DFT results

Al1 B2 Ga1 N4 [No. 6], under biaxial strain of +3% in the (010) plane, other dimensions fixed by DSH → calculated smallest direct gap 5.316 eV
Be1 S4 Te1 Zn4 [No. 160], ε_[11-20] = -2.4%, uniaxial by PBEsol (remark: doubtful: the gap is so narrow that the bands may be crossed or inverted) → calculated smallest direct gap 0.031 eV
Ga5AlP4As2 [P3m1], +2% uniaxial strain along [11-20] by HSE06 → calculated smallest direct gap 1.502 eV, energy relative to the unstrained cell 3.232 meV/atom, uniaxial stress, positive in tension 2.369 GPa
As1 Ca1 La1 Te1 [No. 160], constrained to the CaLaAsSe lattice by WC → calculated smallest direct gap 1.101 eV
F1 Sc1 Se1 [No. 12] by HSE06+D3 → calculated smallest direct gap 2.663 eV
ordered Sn0.5Si0.5O2 [No. 82] by DD-RSH-CAM → calculated smallest direct gap 8.371 eV
ordered In0.75Ga0.25Sb [No. 38] by HSE06 → calculated smallest direct gap 0.165 eV
scandium indium gallium nitride (Sc2InGaN4) [No. 166] by HSE12 → calculated smallest direct gap 3.927 eV